Computed values

monoclinic hafnium dioxide (space group P2$_{1}$/c), Fe$_{Hf}$ by HSE06 hybrid DFT (remark: this method missed its lab check on levels) → emission width at 300 K (hole capture at charge -2) 0.65 eV
hafnium orthosilicate (space group I4$_{1}$/amd), Pt$_{i}$ by DD-RSH-CAM (remark: a lower state may be missing; this method missed its lab check on levels) → emission width at 300 K (electron capture at charge +1) 0.85 eV
Al$_{7}$BN$_{8}$ (space group Cm), Si$_{i}$, chemically ordered alloy by HSE06 hybrid DFT (remark: a lower state may be missing; not converged with the cell's size; this method missed its lab check on levels) → emission width at 300 K (hole capture at charge +1) 0.75 eV
Ga$_{3}$AlP$_{4}$ (space group P$\bar{4}$3m), Pt$_{i}$, chemically ordered alloy by HSE06 hybrid DFT (remark: a lower state may be missing; this method missed its lab check on levels) → emission width at 300 K (electron capture at charge +1) 0.30 eV
Al$_{8}$SbAs$_{7}$ (space group F$\bar{4}$3m), Zr$_{Al}$, ordered alloy, 16e Wyckoff site, 4-fold As coordination, average bond length 2.48 Å by HSE06 hybrid DFT (remark: this method missed its lab check on levels) → emission width at 300 K (hole capture at charge 0) 0.20 eV
MgZn$_{3}$Se$_{4}$ (space group P$\bar{4}$3m), Rh$_{Zn}$, chemically ordered alloy by HSE06 hybrid DFT → emission width at 300 K (hole capture at charge -1) 0.33 eV
InAl$_{3}$P$_{4}$ (space group P$\bar{4}$3m), W$_{Al}$, chemically ordered alloy by HSE06 hybrid DFT → emission width at 300 K (hole capture at charge 0) 0.25 eV
boron carbide (space group Cm), Cl$_{C}$, at the 2a Wyckoff position with 4 B nearest neighbours, average distance 1.56 Å by HSE06 hybrid DFT → emission width at 300 K (electron capture at charge +3) 0.31 eV
Zn2SnO4 (space group P4122), Ru on Sn's site by DD-RSH-CAM → emission width at 300 K (hole capture at charge 0) 0.61 eV
rhombohedral perovskite lanthanum aluminum oxide, W$_{Al}$ by HSE06 hybrid DFT → emission width at 300 K (hole capture at charge +2) 0.71 eV
cristobalite-like germanium diselenide (space group I$\bar{4}$2d), W$_{i}$ by DD-RSH-CAM (remark: a lower state may be missing; this method missed its lab check on levels) → emission width at 300 K (hole capture at charge +1) 0.26 eV